Calculated properties

| compound | case | theory | remark | s-electron gain inside the atomic sphere vs. the same atom with no defect |
|---|---|---|---|---|
| amorphous InGaZnO4 of low density (5.24 g/cm³) | Ga atom (with a share of the trapped electrons; neighbours O at 1.86, 1.88 and 1.90 Å; nearest metal In at 2.64 Å; 2.19 Å from the defect) at an O vacancy holding one H (charge -1; as H on metal; the missing O was bonded to 2 Ga and 1 Zn; nearest metals Ga at 2.0 Å, Ga at 2.2 Å, In at 2.6 Å, Zn at 2.6 Å and Ga at 3.3 Å) | r2SCAN | a learned potential made the glass; it may ionize in a larger cell; metals trap two of the electrons, and in HSE06 such forms are almost never as stable as charge +1 | 0.09 |